| Crystal | Space group | Case | Method | Remark | Result |
|---|---|---|---|---|---|
| InGaSe2 | - | sheet | GGA-PBE | - | directionally averaged hole effective mass (harmonic mean) 3.176 m_0 |
| Mg3GeO4 | Cm, No. 8 | - | vdW-DF | doubtful | directionally averaged hole effective mass (harmonic mean) 2.027 m_0 |
| Al3As2Sb | Cm, No. 8 | +3% (001) biaxial strain, out-of-plane dimension fixed | DFT-LDA | - | directionally averaged hole effective mass (harmonic mean) 0.185 m_0; strain energy per atom 20.53 meV/atom; average in-plane normal stress (+ tensile, − compressive) 4.178 GPa |
| ordered Ga0.25Al0.75N | Pm, No. 6 | - | GGA-PBEsol | - | directionally averaged hole effective mass (harmonic mean) 0.717 m_0 |
| ordered Sc0.6In0.4N | I4/mmm, No. 139 | - | r2SCAN+D3(BJ) | - | directionally averaged hole effective mass (harmonic mean) 0.494 m_0; Hill shear modulus 139.1 GPa; Young's modulus E in the Hill approximation 340.9 GPa; second-order elastic constant C11 410.7 GPa; second-order elastic constant C12 82.30 GPa |
| SnGeS2 | P1 | - | vdW-DF-C09 | - | directionally averaged hole effective mass (harmonic mean) 0.311 m_0; energy difference ΔE with respect to the Pmn21 ordered configuration -1.376 meV/atom |
| Sn3HfO8 | C222, No. 21 | using the HfTi3O8 cell parameters | r²SCAN | - | directionally averaged hole effective mass (harmonic mean) 2.107 m_0 |
| ordered In0.2Ga0.8As | I-4, No. 82 | - | GGA-PBEsol | doubtful: the gap is so narrow that the bands may be inverted | directionally averaged hole effective mass (harmonic mean) 0.041 m_0 |